According to r2SCAN+rVV10, Ba3P14 [P3] has an energy of formation of -0.52 eV per atom.

According to r2SCAN meta-GGA, Zn2Ni3TeO8 [R-3m] has an energy of formation of -1.33 eV per atom.

At the r2SCAN meta-GGA level, SrAc2O4 [R3m] shows an energy of formation of -3.32 eV per atom.

According to r2SCAN meta-GGA, Rb17Gd5O16 [P2_1/m] has an energy of formation of -2.00 eV per atom.

At the r2SCAN+D4 level, (C2H6O)(Cl2) [P2_1/m] shows an energy of formation of -0.30 eV per atom.

At the GGA-PBE level, CsCuMgSe2 [I-4m2] shows an energy of formation of -0.96 eV per atom.

At the r2SCAN+U level, K2Mn3F12 [C222] shows an energy of formation of -2.79 eV per atom.

At the GGA-PBE level, NaFeAlH6 [F-43m] shows an energy of formation of 0.06 eV per atom.

According to r2SCAN+rVV10, PaOCl3 [P42/mnm] has an energy of formation of -2.64 eV per atom.

At the r2SCAN meta-GGA level, YPtAl [P2_13] shows an energy of formation of -1.06 eV per atom.

In experiments on GaF3 (R-3c), the formation enthalpy is -1164 kJ/mol, or -3.016 eV/atom. At the r2SCAN+U level, α-GaF3 shows an energy of formation of -2.92 eV per atom.

At the r2SCAN meta-GGA level, CuCoTiO4 [Imma] shows an energy of formation of -1.93 eV per atom.

At the r2SCAN meta-GGA level, CaMn2Bi2 [P21/m] shows an energy of formation of -0.39 eV per atom.

According to r2SCAN+D4, HgP2 [P-3m1] has an energy of formation of 0.04 eV per atom.

According to r2SCAN meta-GGA, Th2SbTe [Fm-3m] has an energy of formation of -1.12 eV per atom.

At the r2SCAN+U level, CdCr2O7 [Pnnm] (without spin polarization) shows an energy of formation of -1.57 eV per atom.